Calculated properties

Task: estimate the r2SCAN+rVV10 result for ZrO2 in the polar orthorhombic Pca2_1 structure with Al replacing 3.12% and Sc replacing 3.12% of the cations, charge-balanced by vacancies on 1.56% of the O sites (unstressed, a single quasi-random Zr30AlScO63 supercell, uniform P reversal in which polar and spacer layers trade places).
Answer: mean travel of the anions relative to the cations 0.513 Å and effective charge of an anion over its travel -1.97 e

Q: What does ωB97M-V//ωB97X-D3(BJ) give for gaseous ZrBr2⁻ (anion of: zirconium dibromide) (remark: a ground state's spin is unsure)?
A: The ground-state spin multiplicity is 2.

Q: What does optB88-vdW on rev-vdW-DF2 geometries give for an ordered monolayer of the alkyne C14H26 (R-C≡CH → RCC* + ½ H2, R = dodecyl) on bare Co(0001) (3.81 molecules per nm², 1 per cell) (remark: not checked against measurements; uncertain by about 0.2 μB)?
A: The change in the ferromagnetic slab's spin moment on coating is -1.6 μB per molecule.

Q: What does HSE06 on r2SCAN+rVV10 geometries give for zinc and silicon co-doped AlN, rocksalt phase, at 4.17% and 4.17% of the cation sites, respectively (zero stress, one Al44Zn2Si2N48 special quasirandom structure (SQS)) (remark: not checked against measurements)?
A: The highest filled level relative to the wurtzite phase's (aligned at the anions) is 0.67 eV and the lowest empty level relative to the wurtzite phase's (aligned at the anions) is 0.66 eV.

Q: What does DLPNO-CCSD(T)/CBS//B3LYP-D4 plus ωB97M-V/SMD solvation give for Ga-P bond breaking by HF(aq) in GaP modeled as a Ga(OH)2(H2O)-PH2 cluster (no further explicit waters, etchant at 1 mol/L, a path on which the metal first binds the new group) (remark: this method missed its lab check; the metal has fewer neighbors than in many solids, so may react far more easily than its film; the metal may hold too few waters; ωB97M-V's barriers on metals are below measured ones)?
A: The Gibbs energy barrier at 25 °C (largest rise from the reactants or any minimum reached first) is 82.7 kJ/mol and the log10 of the Eyring rate per bond in s⁻¹ (25 °C, 1 mol/L of etchant) is -1.7.

Task: estimate the optB88-vdW//PBE0-D3(BJ) result for the gas-phase reaction Al(CH3CH(CH2)CH3)2(Me-amd) → Al(CH3CH(CH2)CH3)(Me-amd) + CH3CH(CH2)CH3 (Me-amd: N,N'-dimethylacetamidinate) (remark: not checked against measurements).
Answer: reaction enthalpy at 298 K 320.2 kJ/mol

Task: estimate the ωB97M-V//ωB97X-D3(BJ) result for gaseous CHF2OCH3 (name: difluoromethyl methyl ether).
Answer: change in the cation's energy on relaxing from the neutral's geometry -0.65 eV

Q: What does scalar-relativistic PBE0 give for a free pair of neutral sulfur and tungsten atoms (lowest state found, classical two-body scattering using the repulsive portion of V(R), COM collision energy) (remark: not checked against measurements)?
A: The momentum-transfer cross section (at 100 eV) is 4.04 Å², the momentum-transfer cross section (at 300 eV) is 2.51 Å², the momentum-transfer cross section (at 1000 eV) is 1.33 Å² and the momentum-transfer cross section (at 3000 eV) is 0.683 Å².

Q: What does ωB97M-V//ωB97X-D3(BJ) give for the gas-phase dissociation FeCpH(CO)⁻ → FeCp(CO)⁻ + H (remark: not checked against measurements; spin-contaminated)?
A: The dissociation energy at 0 K is 2.73 eV.

Task: estimate the PBEsol result for the band of the antisymmetric deformation of SiH3 bonded to Si (2 modes per cell) at the reacting site after the step Si2H6(g) → Si2H5* + H* (at two bonded surface atoms (bare Ge and bare Ge)) on Si(110) surface with all other sites capped by H (computational cell 1.3 nm² in area) (remark: not checked against measurements; the product may have lower forms).
Answer: infrared intensity (per cell, field normal to the surface) 41 km/mol

Q: What does PBEsol give for CdSnO3 with the perovskite structure (space group Pnma, zero stress, pseudocubic axes with a ≤ b ≤ c) (remark: not checked against measurements)?
A: The mean bond angle at the anions that join octahedra is 142.3 degrees and the largest deviation of a cell angle from 90° is 1.2 degrees.

Q: What does RPBE//r2SCAN+rVV10 give for the etch step (*Ge)2(*GeH)Ge(OH) + HCl(g) → (*Ge)2(*GeH)GeCl + H2O(g) (HCl replacing OH) on Ge(100)-(2×1) surface with one OH and one H per dimer (all OH on the same side of the dimer row) (at the Ge that starts bonded to O at 1.80, Ge at 2.44, Ge at 2.45 and Ge at 2.52 Å, whose 1.80 Å bond breaks, 1.28 nm² cell) (remark: r2SCAN+rVV10 missed its lab check on barriers; a higher saddle may lie on the way; the saddle covers only a later part of the step)?
A: The activation barrier (from the start of the path) is -0.01 eV, the transition-state energy (relative to the separated reactants) is -0.12 eV and the overall barrier (largest rise from any state to a later one, desorption included) is 0.13 eV.

Q: What does r2SCAN with HSE06 band edges give for arsenic at an interstitial site (As_i) in ordered Sc0.125Al0.875N [Cm] (alloy with ordered site occupancies) (remark: a lower state may be missing)?
A: The highest stable charge is 5 e.

Q: What does HISS give for two H at a single O vacancy site in Ga2O3 in the amorphous phase (remark: a learned potential made the glass; not checked against measurements)?
A: The standard deviation over sites of the transition level (+2/0) is 0.11 eV and the standard deviation over sites of the transition level (+2/0, after any downhill hop at each charge) is 0.13 eV.

Task: estimate the transition-state theory on rev-vdW-DF2//r2SCAN+rVV10 result for the reaction Ru(EtCp)2 → C14H17Ru* + H* (by C-H scission; Ru(EtCp)2 = bis(ethylcyclopentadienyl)ruthenium) at a full inhibitor layer of methanethiol (bound by MeSH → CH3S* + ½ H2; 6.1 per nm²) on Cu (111), bare (surface cell area 1.48 nm², p = 10 Pa) (remark: not checked against measurements; a surface atom is drawn up, over an unknown barrier; an unconfirmed saddle; assumes that the H is carried off; with estimated vibrations).
Answer: log10 of the net rate per site in s⁻¹, ignoring competing reactions (150 °C) -17.0, log10 of the net rate per site in s⁻¹, ignoring competing reactions (250 °C) -13.9 and log10 of the net rate per site in s⁻¹, ignoring competing reactions (350 °C) -11.7

Task: estimate the r2SCAN+rVV10 result for a Se vacancy with added F near the interface of amorphous HfO2 on monolayer WSe2 (interface 1, 1.6 Å deep in the monolayer WSe2) (remark: one site in one model; includes a wider rearrangement of the stack; its depth differs with its charge; the same calculation in HSE06 missed its lab check).
Answer: transition level above valence band of monolayer WSe2 (+1/-1) 0.11 eV

Q: What does PBE0-D3(BJ)//ωB97X-D3(BJ) give for gaseous Mg(NH2) (name: amidomagnesium) (remark: not checked against measurements)?
A: The vertical ionization energy is 7.26 eV, the adiabatic ionization energy is 7.20 eV, the vertical electron affinity is 0.93 eV, the adiabatic electron affinity is 1.00 eV and the anion vertical detachment energy is 1.02 eV.

Task: estimate the binary-encounter-Bethe (BEB) theory on Hartree-Fock orbitals with an ωB97M-V threshold result for gaseous Re(O)H (name: hydridooxorhenium) (remark: not checked against measurements; Hartree-Fock's electronic state may differ from DFT's; a ground state's spin is unsure).
Answer: total electron-impact ionization cross section at 70 eV 6.83 Å², total electron-impact ionization cross section at 100 eV 6.71 Å², total electron-impact ionization cross section at 200 eV 5.47 Å², total electron-impact ionization cross section at 500 eV 3.30 Å² and total electron-impact ionization cross section at 1000 eV 2.03 Å²

Q: What does HSE06 on r2SCAN+rVV10 geometries give for polar orthorhombic (Pca21) Hf0.5Zr0.5O2 with Si on 6.25% of the cation sites ((001) film at -3% biaxial strain, one quasi-random Hf15Zr15Si2O64 cell) (remark: not checked against measurements)?
A: The theoretical band gap (counting any defect levels) is 5.6 eV.

Q: What does PBEsol ΔSCF on r2SCAN+rVV10 geometries give for a surface Hf atom (bonded to F and 5 O, and to O of the adsorbate; 3.3 Å below the adsorbate-free surface's top heavy atom) beside reacted acetic acid (split into C2H3O2 (on Hf) and H (on O)) on F/a-HfO2 at 6.7 F atoms nm⁻² (surface coverage 0.84 nm⁻²) (remark: its lab check passed, but had no case like this; one small patch, and a learned potential made the glass; the surface is metastable, as it has a lower form; other products may be lower; less sure for a transition metal in a compound)?
A: The core-level Hf 4f7/2 binding-energy shift (relative to the substrate's own line) is 0.24 eV.

Q: What does rev-vdW-DF2//r2SCAN+rVV10 give for the reaction [C5H7O2]* + WF6 → F* + [C5H7O2]WF5 at a full inhibitor layer of acetylacetone (enol) (bound by Hacac + NH2* → C5H7O2* + NH3; 3.4 per nm²), less one molecule per cell, on non-crystalline Si3N4 with 4.3 surface NH2 and 4.3 surface NH per square nanometer (1.16 nm² of surface per supercell) (remark: not checked against measurements; its edge-sharing tetrahedra may be unusually reactive; one patch of a glass that a learned potential made; the slab has a lower form)?
A: The reaction energy (from the separated reactants to the adsorbed products) is 0.05 eV and the reaction energy (from the separated reactants to the separated products) is -0.15 eV.

Task: estimate the r2SCAN result for the 13 O atoms (those within 4 Å of the defect) at an O vacancy holding one H (charge -1; as H on metal; the missing O was bonded to 1 In, 2 Ga and 1 Zn; nearest metals Ga at 2.0 Å, Zn at 2.0 Å, Ga at 2.2 Å, In at 2.4 Å and Zn at 3.3 Å) in non-crystalline InGaZnO4 (remark: not checked against measurements; a learned potential made the glass; it may ionize in a larger cell; metals trap two of the electrons, and in HSE06 such forms are almost never as stable as charge +1; without the cell's charged background, about 0.2 eV higher per unit of positive charge).
Answer: mean initial-state O 1s binding-energy shift (relative to the same atoms without the defect) -0.07 eV

Task: estimate the ωB97M-V//ωB97X-D3(BJ) result for gaseous ZrH (name: zirconium monohydride) (remark: a ground state's spin is unsure).
Answer: ground-state spin multiplicity 4

Task: estimate the ωB97M-V/C-PCM//B3LYP-D4 result for the aqueous cleavage of the Si-H bond of Si(OSiH3)3-H (a cluster model of silicon's native oxide) by HO2⁻ (keeping its O-O bond) (3 added explicit waters, c(etchant) = 1 mol/L, along the associative path) (remark: this method missed its lab check).
Answer: Gibbs energy barrier at 25 °C (largest rise from the reactants or any minimum reached first) 52.5 kJ/mol and log10 of the Eyring rate per bond in s⁻¹ (25 °C, 1 mol/L of etchant) 3.6